Computed values

| compound | space group | functional | remark | result |
|---|---|---|---|---|
| Th3Au4 | #148 | r2SCAN meta-GGA | - | 11 component of the elastic stiffness tensor in Voigt notation 137 GPa; 12 component of the elastic stiffness tensor in Voigt notation 102 GPa; 13 component of the elastic stiffness tensor in Voigt notation 94.5 GPa; 33 component of the elastic stiffness tensor in Voigt notation 123 GPa; 44 component of the elastic stiffness tensor in Voigt notation 26.3 GPa; 14 component of the elastic stiffness tensor in Voigt notation 2.2 GPa |
| KReO4 | I41/a | r2SCAN meta-GGA | - | 11 component of the elastic stiffness tensor in Voigt notation 40.4 GPa; 12 component of the elastic stiffness tensor in Voigt notation 18.5 GPa; 13 component of the elastic stiffness tensor in Voigt notation 17.5 GPa; 33 component of the elastic stiffness tensor in Voigt notation 41.4 GPa; 44 component of the elastic stiffness tensor in Voigt notation 15.8 GPa; 66 component of the elastic stiffness tensor in Voigt notation 16.4 GPa |
| Sc4PdCuGa2 | #166 | r2SCAN meta-GGA | - | 11 component of the elastic stiffness tensor in Voigt notation 162 GPa; 12 component of the elastic stiffness tensor in Voigt notation 71.3 GPa; 13 component of the elastic stiffness tensor in Voigt notation 57.1 GPa; 33 component of the elastic stiffness tensor in Voigt notation 177 GPa; 44 component of the elastic stiffness tensor in Voigt notation 33.5 GPa; 14 component of the elastic stiffness tensor in Voigt notation -19.2 GPa |
| C18H20CuN6O8 | #2 | r2SCAN+rVV10 | - | 44 component of the elastic stiffness tensor in Voigt notation 14.5 GPa; 55 component of the elastic stiffness tensor in Voigt notation 16.9 GPa; 66 component of the elastic stiffness tensor in Voigt notation 7.4 GPa; 14 component of the elastic stiffness tensor in Voigt notation -7.0 GPa; 15 component of the elastic stiffness tensor in Voigt notation 3.7 GPa; 16 component of the elastic stiffness tensor in Voigt notation -6.1 GPa |
| Ti6Ru5Ir | Immm | r2SCAN meta-GGA | - | 11 component of the elastic stiffness tensor in Voigt notation 386 GPa; 12 component of the elastic stiffness tensor in Voigt notation 129 GPa; 13 component of the elastic stiffness tensor in Voigt notation 188 GPa; 22 component of the elastic stiffness tensor in Voigt notation 445 GPa; 23 component of the elastic stiffness tensor in Voigt notation 128 GPa; 33 component of the elastic stiffness tensor in Voigt notation 386 GPa |
| LaYCoCu | #38 | r2SCAN meta-GGA | - | 44 component of the elastic stiffness tensor in Voigt notation 19.1 GPa; 55 component of the elastic stiffness tensor in Voigt notation 25.2 GPa; 66 component of the elastic stiffness tensor in Voigt notation 24.0 GPa |
| PtZnGa | P42/mmc | r2SCAN meta-GGA | - | 11 component of the elastic stiffness tensor in Voigt notation 144 GPa; 12 component of the elastic stiffness tensor in Voigt notation 115 GPa; 13 component of the elastic stiffness tensor in Voigt notation 122 GPa; 33 component of the elastic stiffness tensor in Voigt notation 141 GPa; 44 component of the elastic stiffness tensor in Voigt notation 19.9 GPa; 66 component of the elastic stiffness tensor in Voigt notation 11.5 GPa |
| Hf3SiO8 | I-42m | r2SCAN meta-GGA | elastically unstable | 11 component of the elastic stiffness tensor in Voigt notation 365 GPa; 12 component of the elastic stiffness tensor in Voigt notation 263 GPa; 13 component of the elastic stiffness tensor in Voigt notation 137 GPa; 33 component of the elastic stiffness tensor in Voigt notation 368 GPa; 44 component of the elastic stiffness tensor in Voigt notation -5.9 GPa; 66 component of the elastic stiffness tensor in Voigt notation 107 GPa |